tetragonal ordered AlAs0.2Sb0.8 (space group I-4, #82); DFT (r2SCAN); crystal density: 4.121 g/cm3; average nearest-neighbour interatomic distance: 2.576 Å; lattice parameter a: 9.610 Å; c-axis lattice parameter: 6.080 Å; avg. NN distance at the Al site (4 neighbors): 2.634 Å
orthorhombic ordered Si0.5Ge0.5S2 (space group P2221, #17); hybrid DFT (HSE06); crystal density: 2.699 g/cm3; average nearest-neighbour interatomic distance: 2.159 Å